compound & space group & system & functional & remark & result \\
\hline
RbBrCl2 & P63/mmc & Se substituting for Br, 1 in 8 & PBEsol & - & substitution energy E$_{sub}$ 1.39 eV \\
Sc$_{4}$IrCu$_{2}$In & R-3m & neutral iridium monovacancy, 32-atom cell, from the pure elements & HSE06 & doubtful: it includes the strain energy of another functional's geometry & E$_{f}$ 3.59 eV \\
ScHfPt4Si2 & Amm2 & - & HSE06 & doubtful: it includes the strain energy of another functional's geometry & formation energy -1.28 eV/atom \\
W$_{2}$CoPt$_{4}$Cu & P4/mmm & neutral platinum-on-tungsten antisite defect (next to 4 Cu and 8 Pt), 32-atom cell, from the pure elements & PBEsol & - & E$_{f}$ -2.02 eV \\
Cu$_{2}$CdIn$_{2}$Se$_{5}$ & Cm & (010) slab, 8.3 Å film & N12 & doubtful: it includes the strain energy of another functional's geometry & surface energy σ 0.29 J m⁻² \\
Na2CN2 & C2/m & (100) surface, 9.5 Å film & rev-vdW-DF2 & - & E$_{vac}$ − E$_{VBM}$ 4.16 eV \\
Mg$_{4}$LaIr$_{2}$ & P4$_{2}$/mnm & (001) slab, 10.0 Å film & vdW-DF & doubtful: it includes the strain energy of another functional's geometry & surface energy σ 1.28 J m⁻² \\
MoRh$_{2}$Zn & P4/mmm & - & TM & - & DOS near E$_{F}$ (about ±0.2 eV) 0.605 states/eV per atom; Fermi-surface average of v$_{F}$ 5.374 10⁵ m/s \\
CrAl$_{2}$ & I4$_{1}$/amd & - & PBEsol & - & elastic constant C$_{13}$ 86.65 GPa; elastic constant C$_{33}$ 163.7 GPa; elastic constant C$_{44}$ 102.0 GPa; maximum site-projected spin moment 2.104 μB; polycrystalline Poisson's ratio ν (Hill average) 0.232; longitudinal wave velocity of the polycrystalline aggregate 7.259 km s⁻¹ \\
Mg$_{2}$GeSi$_{2}$O$_{8}$ & C2/m & (001) slab, 7.6 Å film & optB88-vdW & doubtful: it includes the strain energy of another functional's geometry & surface energy σ 1.80 J m⁻² \\
Mg4Pt2Ag & R-3m & (0001) surface, 14.2 Å film & LDA & doubtful: it includes the strain energy of another functional's geometry & surface energy σ 1.13 J m⁻² \\
Mg$_{3}$Sc$_{4}$Ru & P4/mmm & (110) slab, 9.1 Å film & r2SCAN & - & avg. NN distance r$_{NN}$ 2.947 Å; slab thickness between the outermost nuclei 6.924 Å; minimum nearest-neighbour distance 2.594 Å \\
Nb$_{3}$Co$_{4}$Ag & C2/m & - & PET-OMat-S (machine-learned potential) & - & atomic volume 14.3 A^3/atom \\
YMnAu$_{4}$ & P4/mmm & - & HSE06 & - & DOS near E$_{F}$ (about ±0.2 eV) 0.273 states/eV per atom; spin polarization near the Fermi level -12.42 %; maximum site-projected spin moment 4.479 μB \\
PbZrF$_{6}$ & Cmme & (110) slab, 6.2 Å film & vdW-DF-C09 & - & conduction band minimum below the vacuum level 2.91 eV \\
IrNi$_{4}$ & I4/m & (101) slab, 9.0 Å film & optPBE-vdW & - & magnetization M 0.37 Bohr magnetons per atom \\
Bi$_{2}$MgSn & I$\bar{4}$2d, tetragonal & - & PBEsol+D3(BJ) & - & computed E$_{g}$ 0.00 eV \\
SnS & I4/m & (100) slab, 16.6 Å film & HSE06 & - & surface energy σ 0.05 J m⁻² \\
Zr$_{2}$V$_{2}$Cu$_{3}$AgGa$_{8}$ & Fmm2 & - & r2SCAN & doubtful: the cells may be in different spin or electronic states, so their differences needn't come from the stated change & atomic volume 15.5 A^3/atom \\
V$_{4}$Mn$_{7}$NiGa$_{4}$ & P-43m & - & PBEsol & doubtful & DOS near E$_{F}$ (about ±0.4 eV) 0.683 states/eV per atom; spin polarization near the Fermi level -57.21 %; maximum site-projected spin moment 1.231 μB; formation energy referenced to the Fm-3m phases of VMn$_{2}$Ga and VNi$_{2}$Ga -12.71 meV per atom \\
ScCuOS & P4/nmm & (100) slab, 10.8 Å film & LDA & doubtful: it includes the strain energy of another functional's geometry & surface energy σ 0.88 J m⁻² \\
ScCuSe$_{2}$ & - & thin film exposing the (110) face, about 11 Å thick (on the ordered crystal's own axes) & HSE06 & - & conduction band minimum below the vacuum level 3.94 eV \\
MgBeSi$_{2}$P$_{4}$ & I-4 & - & DD-r²SCANH & - & computed maximum gap around the Fermi energy 2.121 eV; computed energy gap between occupied and unoccupied states 2.121 eV \\
WN$_{2}$ & Fd-3m & phosphorus substituting for nitrogen, 1 in 16 & r²SCAN+D3(BJ) & - & substitution energy E$_{sub}$ 2.28 eV \\
NbWGe$_{2}$Si$_{2}$ & C2/m & (100) slab, 12.2 Å film & optB88-vdW & doubtful: it includes the strain energy of another functional's geometry & surface energy σ 1.60 J m⁻² \\
1T-TiTe$_{2}$ & P-3m1 & - & HISS & - & DOS near E$_{F}$ (about ±0.4 eV) 0.238 states/eV per atom \\
In$_{2}$Ga$_{4}$As$_{3}$Sb$_{3}$ & P31m & tin substituting for arsenic, 1 in 9 & HSE06 & - & computed maximum gap around the Fermi energy 0.301 eV; computed energy gap between occupied and unoccupied states 0.000 eV \\
Cs2CaMnF6 & Fm-3m & neutral Cs vacancy, 30-atom cell & PBEsol & - & net spin magnetic moment per cell 14 μB; maximum site-projected spin moment 4.259 μB \\
SrLaAs$_{2}$O$_{8}$ & I-4 & silicon substituting for arsenic (site 1 of 2), 1 in 4 & PBEsol & - & substitution energy E$_{sub}$ -2.12 eV \\
FePt$_{3}$ & P6$_{3}$/mmc & (10-10) slab, 9.5 Å film & TASK & - & DOS near E$_{F}$ (about ±0.2 eV) 0.728 states/eV per atom; spin polarization near the Fermi level -44.86 %; maximum site-projected spin moment 3.652 μB \\
Ta2Si & I4/mcm & Er substituting for Ta, 1 in 16 & PBEsol & - & unit cell dimension a 6.167 Å; cell length c 5.064 Å; average bond length at the dopant site (15 nearest neighbors) 3.043 Å; relative change in volume per atom 1.464 % \\
K2IrCl2Br4 & C2/m & (001) surface, 5.8 Å film & r2SCAN & - & WF 6.01 eV \\